Formula & System & Method & Remark & Result \\
\hline
a-InGaZnO$_{4}$ (low density, 5.53 g/cc) & O atom (bonded to 2 Ga and 1 Zn; 3.47 Å from the defect) at an O vacancy (charge +2; the missing O was bonded to 1 In and 3 Zn; nearest metals Zn at 2.1 Å, In at 2.2 Å, Zn at 2.7 Å, Zn at 2.8 Å and Ga at 3.3 Å) & r²SCAN & such values missed their lab check; a learned potential made the glass; the sign means little, as η is near 1 & ¹⁷O NMR quadrupolar coupling parameter C_Q 5.17 MHz; quadrupolar asymmetry parameter η$_{Q}$ 0.93 \\
non-crystalline In–Ga–Zn oxide with [In]:[Ga]:[Zn] = 1:1:2 & O atom (bonded to 2 Ga and 1 Zn at 1.85 to 1.94 Å), non-defective cell, melt-quench realization 3 & r²SCAN & such values missed their lab check; a learned potential made the glass & ¹⁷O NMR quadrupolar coupling parameter C_Q 4.50 MHz; quadrupolar asymmetry parameter η$_{Q}$ 0.75 \\
amorphous indium-zinc oxide (1:1 In:Zn) & O atom (bonded to 3 In and 1 Zn; to 2 In and 2 Zn without the defect; 3.58 Å from the defect) at an O vacancy holding one H (charge +1; as H on metal; the missing O was bonded to 3 In and 1 Zn; nearest metals In at 2.0 Å, In at 2.3 Å, In at 2.5 Å, Zn at 2.6 Å and Zn at 2.6 Å) & LAK on r²SCAN geometries & such values missed their lab check; a learned potential made the glass & ¹⁷O NMR quadrupolar coupling parameter C_Q -1.17 MHz \\
non-crystalline In–Ga–Zn oxide with [In]:[Ga]:[Zn] = 5:1:6 & O atom (bonded to 3 In and 1 Zn; to 2 In and 2 Zn without the defect; 2.70 Å from the defect) at interstitial H (charge -1; as a hydroxyl; nearest metals Zn at 2.3 Å, Zn at 2.4 Å, In at 2.7 Å, In at 2.7 Å and In at 3.1 Å) & HSE06 on r²SCAN geometries & such values missed their lab check; a learned potential made the glass; metals trap two of the electrons, and in HSE06 such forms are almost never as stable as charge +1; includes a lasting rearrangement of the glass & ¹⁷O NMR quadrupolar coupling parameter C_Q 2.16 MHz \\